DFT results

Q: What does r2SCAN give for PtZnSn in F-43m?
A: The electrons per atom (filled shells, Pt 5d) is 9.2, the band centre from the Fermi level (filled shells, Pt 5d) is -3.76 eV, the electrons per atom (filled shells, Zn 3d) is 10, the band centre from the Fermi level (filled shells, Zn 3d) is -7.36 eV, the electrons per atom (filled shells, Sn 5s) is 1.6 and the band centre from the Fermi level (filled shells, Sn 5s) is -7.73 eV.

Task: estimate the r2SCAN result for KVP<sub>2</sub>S<sub>7</sub> in C2.
Answer: energy of formation -0.75 eV per atom

Task: estimate the r2SCAN result for CaRh in Cmcm.
Answer: largest spin moment within a sphere 0.29 μB

Q: What does HSE06 give for K3Ca2USe6 in C2/m?
A: The computed band gap is 2.44 eV.

Task: estimate the r2SCAN+rVV10 result for BaSrRhCu in R3m.
Answer: quadrupole coupling size (Sr) 11.8 MHz, highest NQR line (Sr) 1.96 MHz, field gradient Vzz (Rh) 4.71 ×10²¹ V/m², field gradient's asymmetry (Rh) 0.00, field gradient Vzz (Cu) 4.25 ×10²¹ V/m² and field gradient's asymmetry (Cu) 0.00

Q: What does r2SCAN give for Hf6Si2P in P-62m?
A: The permittivity at 633 nm (ε1) is 1.3 and the permittivity at 633 nm (ε2) is 32.

Q: What does r2SCAN+rVV10 give for NbSbF<sub>10</sub> in P-1?
A: The electrons per atom (filled shells, F 2p) is 5.5 and the band centre from the valence band top (filled shells, F 2p) is -1.67 eV.

Q: What does r2SCAN give for Gd<sub>4</sub>BC<sub>2</sub>Br<sub>3</sub> in P2<sub>1</sub>/m?
A: The plasma frequency is 1.85 eV, the rms Fermi velocity is 3.90 ×10⁵ m/s, the resistivity times mean free path is 59.2 ×10⁻¹⁶ Ω m², the lowest plasma frequency is 0.44 eV, the highest plasma frequency is 2.52 eV and the resistivity times mean free path along best axis is 31.1 ×10⁻¹⁶ Ω m².

Q: What does r2SCAN + SOC give for AuSbSe in C2/c?
A: The valence spin splitting is 0.00 meV, the valence spin splitting coefficient α is 0.00 eV Å, the conduction spin splitting is 0.00 meV and the conduction spin splitting coefficient α is 0.00 eV Å.

Q: What does r2SCAN give for MgTiPt<sub>2</sub> in P4/mmm?
A: The net moment is 0.00 μB per atom.

Task: estimate the HSE06 result for Al5O3N3 in Pmm2.
Answer: computed band gap 5.04 eV

Task: estimate the r2SCAN+U result for CuCd(AsO4)(OH) in Pnma.
Answer: computed band gap 2.16 eV

Q: What does r2SCAN+rVV10 give for C<sub>26</sub>H<sub>30</sub>O<sub>19</sub> in C2?
A: The volume is 8.4 Å³ per atom.

Q: What does r2SCAN+rVV10 give for Ca<sub>4</sub>Bi<sub>2</sub>N in I4/mmm?
A: The states at the Fermi level is 0.41 per eV per atom.

Task: estimate the r2SCAN+rVV10 result for Sr3Rh4Bi4 in I-43m.
Answer: site moments (Rh) 0.39 μB

Task: estimate the r2SCAN result for LaCo<sub>2</sub>Ga in R-3m.
Answer: electrons per atom (filled shells, La 5d) 2.1, band centre from the Fermi level (filled shells, La 5d) -2.12 eV, electrons per atom (filled shells, La 4f) 0.2, band centre from the Fermi level (filled shells, La 4f) -1.74 eV, electrons per atom (filled shells, Co 3d) 7.8 and band centre from the Fermi level (filled shells, Co 3d) -2.58 eV

Q: What does r2SCAN give for Co<sub>3</sub>CdN in Pm-3m?
A: The unscreened plasma energy of free electrons is 3.39 eV, the lowest plasmon is 11.48 eV, the plasmonic quality −ε1/ε2 at 633 nm is 0.04, the sunlight absorbed by an opaque piece is 51 %, the daylight through a 10 nm film is 34 % and the mean interband ε2 from 800 to 2500 nm is 21.

Q: What does r2SCAN give for Rh<sub>5</sub>Sb in Cmmm?
A: The states at the Fermi level per eV per atom of its element (Rh 4d) is 1.18, the states at the Fermi level per eV per atom of its element (Sb 5s) is 0.064 and the states at the Fermi level per eV per atom of its element (Sb 5p) is 0.11.

Q: What does HSE06 give for K<sub>3</sub>NpSb<sub>2</sub>Se<sub>6</sub> in C2/m?
A: The computed band gap is 2.00 eV.

Task: estimate the r2SCAN result for Ti<sub>3</sub>Nb<sub>3</sub>Sb<sub>2</sub> in R32.
Answer: energy of formation -0.40 eV per atom

Q: What does r2SCAN give for Ca<sub>2</sub>RhAu in P4/mmm?
A: The plasma frequency is 4.23 eV, the rms Fermi velocity is 7.63 ×10⁵ m/s, the resistivity times mean free path is 22.3 ×10⁻¹⁶ Ω m², the lowest plasma frequency is 4.01 eV, the highest plasma frequency is 4.33 eV and the resistivity times mean free path along best axis is 21.8 ×10⁻¹⁶ Ω m².

Q: What does r2SCAN+U give for CaFeF<sub>5</sub> in C2/c?
A: The elastic constant (C46) is -11.2 GPa.

Q: What does r2SCAN+rVV10 give for Cs<sub>2</sub>GeCl<sub>4</sub> in I4/mmm?
A: The electron density of states mass is 0.99 m_e, the effective density of conduction states at 300 K is 2.5e+19 per cm³, the distance to the next conduction band is 0.00 eV, the hole mass is 0.22 m_e, the hole density of states mass is 0.77 m_e and the effective density of valence states at 300 K is 1.7e+19 per cm³.

Q: What does r2SCAN+rVV10 shifted to the HSE06 gap give for C<sub>12</sub>H<sub>17</sub>NS in P2<sub>1</sub>?
A: The refractive index at long wavelengths is 1.75, the electronic permittivity is 3.07, the refractive index at 589 nm is 1.79, the birefringence at long wavelengths is 0.207, the birefringence at 589 nm is 0.239 and the Abbe number is 25.